formula	case	method	remark	result
α-cristobalite SiO2(101) with 4.9 single silanols per nm²	etch step (*O)2GeF2 + H2O(g) → (*O)GeF2(OH) + *OH (H2O breaking the Ge-O back bond; once the site has reacted with 1 HF; Ge in place of the reacting Si atom), 1.63 nm² cell	r²SCAN+rVV10	-	Ge-O distance at the transition state (a bond that the reaction forms) 1.87 Å; O-H distance at the transition state (a bond that the reaction forms) 1.16 Å; scissile O–H bond length in the transition structure 1.28 Å; scissile Ge–O bond length in the transition structure 2.02 Å; lower bound on the imaginary frequency of the transition state 765 1/cm
Ge(100)-(2×1):H with one H per dimer atom	etch step (*Ge)2(*GeH)GeH + H2O(g) + H2O(g) → (*Ge)(*GeH)GeH(OH) + *GeH + H2O(g) (H2O breaking the Ge-Ge back bond, with a second H2O as the proton's relay), 1.28 nm² supercell	r²SCAN+rVV10	-	Ge-O distance at the transition state (a bond that the reaction forms) 1.88 Å; O-H distance at the transition state (a bond that the reaction forms) 1.06 Å; Ge-H distance at the transition state (a bond that the reaction forms) 1.85 Å; O-H distance at the transition state (a bond that the reaction breaks, shorter of two) 1.21 Å; O-H distance at the transition state (a bond that the reaction breaks, longer of two) 1.42 Å; TS bond distance of the Ge–Ge bond cleaved in the reaction 3.55 Å
Si(111) surface with each topmost Si atom bonded to one H atom	etch step (*Si)GeHCl2 + H2O(g) → *SiH + GeHCl2(OH)(g) (H2O breaking the last Ge-Si back bond), 1.15 nm² supercell	r²SCAN+rVV10	-	Ge-O distance at the transition state (a bond that the reaction forms) 1.93 Å; Si-H distance at the transition state (a bond that the reaction forms) 2.02 Å; scissile O–H bond length in the transition structure 1.08 Å; scissile Ge–Si bond length in the transition structure 3.20 Å; lower bound on the imaginary frequency of the transition state 355 1/cm
amorphous Al2O3 with 7.2 OH per nm²	reaction GeH4 → GeH3* + H*, 1.11 nm² cell	r²SCAN+rVV10	one patch of a glass that a learned potential made; the slab has a lower form	d_TS(Ge–O) of the bond formed in the reaction 2.00 Å; d_TS(H–Al) of the bond formed in the reaction 1.70 Å; d_TS(Ge–H) of the bond cleaved in the reaction 1.94 Å; lower bound on the imaginary frequency of the transition state 105 1/cm